Simulation summary

We ran HSE06 on the point defect Ir_{Te} in paratellurite (TeO2) (substituted fraction x = 1/8) and found that its theoretical widest DOS gap near the Fermi level E_F is 1.455 eV, its cell spin magnetic moment is 1 μB and its maximum local spin moment is 0.580 μB. As measured, undoped TeO2 (α, P41212) has an optical gap of 3.75 eV.
We ran PET-OMAD-S (machine-learned potential) on the (11-20) surface of Sc2SiSe (R-3m) (5.7 Å film) and found that its surface energy per unit area is 1.5 J m-2.
When the point defect Te_{Sb} in Al3GaSb4 (I-42m) (substituted fraction x = 1/20) is calculated with r2SCAN, the a-axis lattice constant is 6.184 angstrom, the length of lattice vector c is 12.36 angstrom, the mean distance between the dopant and its 4 nearest neighbours is 2.768 angstrom and the change in cell volume per atom is 0.783 %.
We ran PBEsol on In substituting for Zn (6-fold site) in Ca3PtZn8 (R-3m) (1 in 32) and found that its average DOS within approximately ±0.4 eV of the Fermi level is 0.413 states/eV per atom.
When the point defect Se_{S}^0 (site 1 of 3) in Zn6S5Se (C2) (pure-element reservoirs, 36-atom supercell) is calculated with LDA (remark: doubtful: it includes the strain energy of another functional's geometry), the formation enthalpy is 0.4 eV.
When Ga3InBa2O8 (R-3m) is calculated with PBEsol, the hole effective mass (harmonic mean over directions) is 2.811 m_e, the Voigt–Reuss–Hill shear modulus is 22.69 GPa, the E_VRH is 64.26 GPa, the Poisson's ratio ν_H in the Hill approximation is 0.416, the polycrystalline P-wave velocity is 5.065 km s⁻¹ and the transverse elastic wave velocity in the polycrystal is 1.917 km s⁻¹.
We ran TM on Hf3In (P63/mmc) and found that its volume is 21 Å3/atom.
We ran HSE06 on the point defect Hf_{Ta} in Al2Ta3C (P4132) (substituted fraction x = 1/12) (remark: doubtful: it includes the strain energy of another functional's geometry) and found that its substitution energy is -0.1 eV.